Computed values

At the r2SCAN+rVV10 level, Cu2HfRuS5 (P1) (no spin) shows a calculated bandgap of 0.00 eV.
At the HSE06 hybrid DFT level, TlCuF3 (I4/mcm) shows a calculated bandgap of 3.66 eV.
According to HSE06 hybrid DFT, F6 Hf1 Mn1 (#225) has a calculated bandgap of 6.13 eV.
At the r2SCAN+rVV10 level, La2AlSe5 (P1) shows a calculated bandgap of 0.41 eV.